With r2SCAN meta-GGA, we obtain for the lead molybdenum selenide PbMo6Se8 [R-3] an electrons per atom (filled shells, Pb 6s) of 1.9, a band centre from the Fermi level (filled shells, Pb 6s) of -8.14 eV, an electrons per atom (filled shells, Pb 6p) of 1.5, an electrons per atom (filled shells, Mo 4d) of 5.2, a band centre from the Fermi level (filled shells, Mo 4d) of -2.41 eV and an electrons per atom (filled shells, Se 4p) of 4.4.